First-principles data

| compound | case | method | remark | result |
|---|---|---|---|---|
| amorphous Ga-Zn mixed oxide with a molar Ga-to-Zn ratio of 1:2 | Zn atom (bonded to 4 O; 2.93 Å from the defect) at interstitial H (charge -1; as H on metal; nearest metals Ga at 1.5 Å, Ga at 2.6 Å, Zn at 2.9 Å, Zn at 3.0 Å and Ga at 3.1 Å) | LAK on r2SCAN geometries | such values missed their lab check; a learned potential made the glass; usually not the lowest form at this charge; includes a lasting rearrangement of the glass | ⁶⁷Zn C_Q 26.3 MHz |
| amorphous oxide with a metal composition of In:Ga:Zn = 2:1:3 | Zn atom (bonded to 4 O; 3.17 Å from the defect) at an O vacancy (charge 0; the missing O was bonded to 1 In and 3 Zn; nearest metals In at 1.4 Å, Zn at 1.9 Å, Zn at 2.0 Å, Zn at 2.2 Å and Zn at 3.2 Å) | LAK on r2SCAN geometries | such values missed their lab check; a learned potential made the glass | ⁶⁷Zn C_Q 16.5 MHz |
| amorphous In-Zn mixed oxide with a molar In-to-Zn ratio of 1:5 | Zn atom (bonded to 4 O at 1.91 to 2.08 Å), quenched, defect-free, sample ID 3 | r2SCAN with semicore states | such values missed their lab check; a learned potential made the glass; the sign means little, as η is near 1 | ⁶⁷Zn C_Q 16.1 MHz |
| amorphous Ga-Zn mixed oxide with a molar Ga-to-Zn ratio of 1:5 | Zn atom (bonded to 4 O; 3.49 Å from the defect) at an O vacancy holding one H (charge -1; as H on metal; the missing O was bonded to 4 Zn; nearest metals Zn at 1.6 Å, Zn at 1.8 Å, Zn at 1.8 Å, Zn at 2.5 Å and Zn at 3.4 Å) | DFT-r2SCAN | such values missed their lab check; a learned potential made the glass; metals trap two of the electrons, and in HSE06 such forms are almost never as stable as charge +1 | ⁶⁷Zn C_Q -15.3 MHz; asymmetry parameter of the nuclear quadrupole interaction 0.71 |
| amorphous Ga-Zn mixed oxide with a molar Ga-to-Zn ratio of 1:1 | Zn atom (bonded to 4 O at 1.91 to 2.11 Å), quenched, defect-free, sample ID 4 | LAK on r2SCAN geometries | such values missed their lab check; a learned potential made the glass | ⁶⁷Zn C_Q -31.1 MHz |
| amorphous In-Zn mixed oxide with a molar In-to-Zn ratio of 1:3 | Zn atom (bonded to 4 O at 1.95 to 2.09 Å), quenched, defect-free, sample ID 6 | r2SCAN with semicore states | such values missed their lab check; a learned potential made the glass | ⁶⁷Zn C_Q 50.9 MHz |
| amorphous In-Zn mixed oxide with a molar In-to-Zn ratio of 1:2 | Zn atom (with a share of the trapped electrons; neighbours O at 1.92 and 1.94 Å; nearest metal In at 2.69 Å; 1.75 Å from the defect) at an O vacancy (charge 0; the missing O was bonded to 1 In and 3 Zn; nearest metals Zn at 1.7 Å, In at 2.4 Å, Zn at 2.4 Å, Zn at 2.7 Å and Zn at 3.0 Å) | LAK on r2SCAN geometries | such values missed their lab check; a learned potential made the glass | ⁶⁷Zn C_Q 44.7 MHz; asymmetry parameter of the nuclear quadrupole interaction 0.12 |
| amorphous oxide with a metal composition of In:Ga:Zn = 1:3:6 | Zn atom (bonded to 4 O at 1.93 to 2.02 Å) (the lower in coupling of 2 such), quenched, defect-free, sample ID 5 | r2SCAN with semicore states | such values missed their lab check; a learned potential made the glass; the sign means little, as η is near 1 | ⁶⁷Zn C_Q -11.0 MHz |
| amorphous In-Zn mixed oxide with a molar In-to-Zn ratio of 1:1 | Zn atom (bonded to 4 O; 3.64 Å from the defect) at interstitial H (charge -1; as H on metal; nearest metals In at 1.8 Å, In at 2.7 Å, Zn at 2.9 Å, In at 2.9 Å and Zn at 3.5 Å) | HSE06 on r2SCAN geometries | such values missed their lab check; a learned potential made the glass; the structure isn't a minimum in HSE06; usually not the lowest form at this charge; the sign means little, as η is near 1 | ⁶⁷Zn C_Q -7.9 MHz |